Computed values

- zinc-blende AlSb, Te substituting for Sb, [defect] = 1×10²⁰ cm⁻³, q = +1, ignoring scattering from mobile carriers: PBEsol (partly with r2SCAN force constants) + T-matrix and Boltzmann transport (remark: the same calculation in r2SCAN missed its lab check on dopants that give free carriers; the defect's scattering is probably a little low) reduction in lattice thermal conductivity at 300 K 7.9 %, thermal resistivity increment ΔW (300 K) 2.1 m K/kW
- polar orthorhombic (Pca21) ZrO2 with Se on 6.25% of the anion sites, zero external stress, Zr32O60Se4 periodic cell, one domain, index 1 for the long axis and 3 for the polar axis, pointing along P relative to fluorite: GGA-PBEsol (remark: not checked against measurements) C11 345 GPa, C22 341 GPa, C33 272 GPa, C23 108 GPa, C13 104 GPa, C12 139 GPa
- homoepitaxial Al adatom on Al(111), no reaction with the surface: RPBE (remark: the same calculation in r2SCAN+rVV10 missed its lab check) −E_ads, relative to the free atom (positive for stable adsorption) 2.45 eV
- amorphous WO3 with 4.1 OH per nm² (a model of tungsten's native oxide), reaction MoCl5 → MoCl4* + Cl* at a full inhibitor layer of bis(dimethylamino)dimethylsilane (bound by SiMe2(NMe2)2 + 2 H* → SiC4H13N* + C2H7N; 2.0 per nm²), 1.46 nm² cell, gas at 10 Pa: transition-state theory on optB88-vdW//r2SCAN+rVV10 (remark: not checked against measurements; from a constrained structure, not a true saddle; one patch of a glass that a learned potential made; the reference layer relaxed to a lower form; with estimated vibrations) log10 of the forward rate constant from the adsorbed state (s⁻¹) at 400 °C 8.5